[r2SCAN] Sn₂Pb₃SeTe₄ (I4mm), (100) face, 6.7 Å thick layer: calculated energy band gap = 0.18 eV
[PBE] silver(I) chloride (AgCl) (P6₃mc), (10-10) face, 14.5 Å thick layer (remark: doubtful: it includes the strain energy of another functional's geometry): specific surface energy = 0.07 J/m2
[PBEsol] Sn₂GeSSe₅, atomically thin sheet (remark: doubtful): CBM depth below vacuum = 5.48 eV
[PBE] ordered Si₀.₅Ge₂.₅N₄ (Pm), neutral N-site vacancy (V_N) (site 3 of 8), 28-site supercell (remark: doubtful): net magnetic moment of the simulation cell (spin only) = 0.387 Bohr magnetons, largest single-site spin moment (m_max) = 0.023 Bohr magnetons
[PBEsol] ordered CdSe₀.₇₅Te₀.₂₅ (P4/mmm), substitutional Bi on the Te site (Bi_Te), sublattice concentration 1/4: DOS near EF (about ±0.4 eV) = 0.306 states/eV per atom
[HSEsol] B₂AsSb (P3m1): calculated energy band gap = 1.19 eV
[PBEsol] PbLi₄Se₂I₂ (P4/mmm), neutral Pb-on-Se antisite (Pb_Se), 36-site supercell: average nearest-neighbor outward relaxation at the defect site = 0.148 Å, displacement d_max of the most displaced host atom = 1.332 Å
[PBEsol] petříčekite (copper diselenide), (010) face, 15.6 Å thick layer: electron work function = 5.11 eV
[PBE] ordered W₀.₅Mo₀.₅ (P2₁/m), (001) face, 10.4 Å thick layer: electron work function = 4.06 eV
[RPBE] ordered Sc₀.₅Al₀.₅N, thin (110)-oriented layer, ~8 Å thick ({100} of the parent cubic lattice), outermost Sc replaced by Y (remark: doubtful: the gap is so narrow that the bands may be crossed or inverted): calculated direct gap Eg,dir = 0.128 eV
[PBE0@PBE] SnGeSSe (R3m), (11-20) face, 6.0 Å thick layer: ionization potential = 5.60 eV
[PBE] GaIn₂AsSb₂ (Imm2), (010) face, 20.2 Å thick layer: CBM depth below vacuum = 4.49 eV
[PBE] Al₈P₄SbAs₃ (R3m): calculated energy band gap = 0.83 eV
[PBEsol] tungsten diselenide (WSe₂), substitutional As on the Se site (As_Se) in a sheet, sublattice concentration 1/24 (remark: doubtful): ΔE_sub = 1.65 eV
[PBEsol] o-zirconium ruthenium phosphide, (010) face, 5.8 Å thick layer: DOS near EF (about ±0.2 eV) = 0.670 states/eV per atom
[SevenNet-l3i5+D3(BJ) (machine-learned potential)] aluminum monoselenide (AlSe) (C2/m): volume per atom = 25.1 Å3/atom